Compound	Space group	measured	Functional	Remark	Computed VBM–CBM gap [eV]
NOTi3	R3c	-	HSE	-	0.00
CeCl8MnNa2	P2/m	-	HSE	-	1.50
FeP4	P21/c	FeP4 (monoclinic, P21/c): band gap = 0.32 eV (300 K, thermal gap, twice the resistivity activation energy, resistivity vs temperature)	HSE	-	1.40
PbMnO3	P2/c	-	HSE	-	0.09
BaLaTe2	R-3m	-	r²SCAN+rVV10	-	0.00
ScY3	Imm2	-	r²SCAN	-	0.00
BaNiO8P2	C2/m	-	HSE	-	2.15
Na2O8PTbW	Ibca	-	HSE	4f levels left out	6.45
C12H9BrCl2N2O4	P-1	-	HSE	-	4.08
CaSn	Cmcm	-	r²SCAN	-	0.00
ReGa5	Cmce	-	HSE	-	0.00
GaNa3S3	P21/c	-	HSE	-	3.98